* CoNi4Si10 [Immm], +1% uniaxial strain along [001]: GFN1-xTB (tight binding) volume 14.6 Å³/atom
* ordered Zr0.5Ti0.5NbSi2 [Pmm2]: DFT-r2SCAN density of states within about 0.2 eV of the Fermi level 0.453 states/eV per atom
* body-centered cubic molybdenum: PET-MAD-S 1.6 (machine-learned potential) bulk modulus 174 GPa; vs experiment: bulk modulus = 261.2 GPa (bcc, polycrystal, 298 K)
* Al2GaSb3 [P3m1]: PET-OMAD-S+D3(BJ) (machine-learned potential) lowest optical phonon at the zone centre (negative if imaginary) 41.83 cm⁻¹